Calculated properties

aqueous hydrolysis of Si(OH)F$_2$-OH at the Si–O linkage, 3 further explicit waters, in pure water, associative path | ωB97M-V/SMD//B3LYP-D4 (remark: this method missed its lab check) | Gibbs energy barrier at 25 °C (largest rise from the reactants or any minimum reached first): 29.2 kJ/mol | log10 of the Eyring rate per bond in s⁻¹ (25 °C, in pure water): 7.7
reaction AlH3(N(CH3)3)* → AlH3* + N(CH3)3* on Rh(111) precovered with 1.9 acac per nm², 1.57 nm² cell, acac: acetylacetonate | rev-vdW-DF2 (remark: this method missed its lab check on clean surfaces' barriers; the barrier may be too high, as the path starts above the reactants' lowest state; only an estimate, as no saddle converged) | energy of the transition state relative to the gas-phase reactant: -1.49 eV
NH$_2$- and NH-covered beta-phase Si$_3$N$_4$(0001) (6.0 and 6.0 per nm², respectively), Cl atom (in a molecule with no bond to the surface; bonded to Cl) of intact adsorbed Cl2, coverage 0.67 per nm² | r²SCAN ΔSCF on r²SCAN+rVV10 geometries (remark: its lab check passed, but had no case like this; less sure, as electrons probably drifted into a level that the hole pulls down; a charge-transfer final state, so the main line may lie higher) | core-level Cl 2p3/2 binding energy (from the vacuum level of the adsorbate-free surface, calibrated to one measured line): 202.33 eV
wet-etch step in which H$_2$PO$_4$⁻(aq) cleaves the Zn-O bond of Zn(OH)(H$_2$O)$_2$-OZn(OH)(H$_2$O)$_2$ (a cluster standing in for IGZO, ITO or another oxide of In, Ga, Zn or Sn), 3 further explicit waters, etchant at 1 mol/L, a path on which the metal first binds the new group | ωB97M-V/C-PCM//B3LYP-D4 (remark: this method missed its lab check; the change with temperature is unreliable; the metal has fewer neighbors than in many solids, so may react far more easily than its film; the metal may hold too few waters; ωB97M-V's barriers on metals are below measured ones; forms with a further bridge, which can be much lower, were left out) | log10 of the Eyring rate per bond in s⁻¹ (80 °C, 1 mol/L of etchant): 7.8
a-InZnO (In:Zn = 5:1), O atom (bonded to 3 In and 1 Zn; 3.44 Å from the defect) at an O vacancy holding two H (charge 0; as two H on metals; the missing O was bonded to 3 In; nearest metals In at 2.0 Å, In at 2.3 Å, In at 2.5 Å, Zn at 2.9 Å and In at 3.4 Å) | HSE06 on r²SCAN geometries (remark: such values missed their lab check; a learned potential made the glass) | quadrupole coupling C_Q of ¹⁷O: 2.67 MHz
O-covered Ir(111) (0.25 ML, fcc sites, 2×2), O atom (in C4CrO4; bonded to C; one of 3 alike) of reacted Cr(CO)6 (split into C4CrO4 (on Ir), CO2 (with O from the slab, with no bond to the surface) and CO (on Ir)), coverage 0.98 per nm² | RPBE ΔSCF on r²SCAN+rVV10 geometries (remark: not checked against measurements; other products may be lower) | core-level O 1s binding-energy shift (relative to O bonded to C in gaseous Cr(CO)6, after adding the adsorbate-free surface's work function): -2.22 eV
amorphous InGaZnO_x (In/Ga/Zn molar ratio 2/1/3), O atom (bonded to 2 In and 1 Ga; 3.17 Å from the defect) at interstitial H (charge -1; as H on metal; nearest metals In at 1.9 Å, In at 2.0 Å, In at 3.0 Å, Zn at 3.5 Å and Zn at 3.6 Å) | r²SCAN (remark: such values missed their lab check; a learned potential made the glass; usually not the lowest form at this charge; includes a lasting rearrangement of the glass) | quadrupole coupling C_Q of ¹⁷O: 4.53 MHz | field-gradient asymmetry η: 0.46
OH-covered monoclinic HfO$_2$($\bar{1}$11) (2.3 terminal OH nm⁻², 2.3 bridging OH nm⁻²), band of the Hf-O stretch of OH bonded to Hf (mixed with the torsion of OH bonded to Hf; one mode per cell) at the reacting site before the step O-H* + InMe3 → O-InMe2* + CH4, 1.3 nm² cell | GGA-PBEsol (remark: such values missed their lab check in r2SCAN+rVV10) | harmonic wavenumber: 508 cm-1